amorphous phase of In-Ga-Zn-O with 2:2:1 cation stoichiometry, O atom (bonded to 1 In and 2 Ga; 3.17 Å from the defect) at interstitial H (charge -1; as a hydroxyl; nearest metals Ga at 2.5 Å, In at 2.7 Å, Ga at 3.2 Å, In at 3.2 Å and Ga at 3.5 Å) by r2SCAN meta-GGA (remark: not checked against measurements; a learned potential made the glass; it may ionize in a larger cell; metals trap two of the electrons, and in HSE06 such forms are almost never as stable as charge +1; includes a lasting rearrangement of the glass; without the cell's charged background, about 0.2 eV higher per unit of positive charge; with the core hole its sign may differ) → O 1s BE shift (initial state only) vs. mean O BE of the defect-free film 0.23 eV, O 1s binding energy shift without final-state effects, relative to the same atom in the absence of the defect -0.03 eV
low-density non-crystalline InGaZnO4 (mass density 4.75 g/cm³), O atom (bonded to 2 In and 1 Ga; 3.41 Å from the defect) at an O vacancy holding two H (charge 0; as two H on metals; the missing O was bonded to 1 Ga and 2 Zn; nearest metals Ga at 1.8 Å, Zn at 2.0 Å, Zn at 2.8 Å, In at 2.9 Å and Ga at 3.7 Å) by r2SCAN meta-GGA (remark: not checked against measurements; a learned potential made the glass; with the core hole its sign may differ) → O 1s BE shift (initial state only) vs. mean O BE of the defect-free film 0.16 eV, O 1s binding energy shift without final-state effects, relative to the same atom in the absence of the defect -0.09 eV
glassy Ga2O3, O atom (bonded to 3 Ga; 3.32 Å from the defect) at interstitial H (charge -1; as a hydroxyl; nearest metals Ga at 2.4 Å, Ga at 2.7 Å, Ga at 3.6 Å, Ga at 3.7 Å and Ga at 3.7 Å) by r2SCAN meta-GGA (remark: not checked against measurements; a learned potential made the glass; metals trap two of the electrons, and in HSE06 such forms are almost never as stable as charge +1; without the cell's charged background, about 0.2 eV higher per unit of positive charge; with the core hole its sign may differ) → O 1s BE shift (initial state only) vs. mean O BE of the defect-free film -0.17 eV, O 1s binding energy shift without final-state effects, relative to the same atom in the absence of the defect -0.13 eV
amorphous In-Ga-Zn oxide (In:Ga:Zn = 3:2:1), O atom (bonded to 2 In and 1 Ga; 2.44 Å from the defect) at an O vacancy (charge 0; the missing O was bonded to 2 In and 1 Ga; nearest metals In at 1.8 Å, In at 2.3 Å, Ga at 2.6 Å, Ga at 3.0 Å and Ga at 3.3 Å) by r2SCAN meta-GGA (remark: not checked against measurements; a learned potential made the glass; it may ionize in a larger cell; with the core hole its sign may differ) → O 1s BE shift (initial state only) vs. mean O BE of the defect-free film -0.20 eV, O 1s binding energy shift without final-state effects, relative to the same atom in the absence of the defect 0.27 eV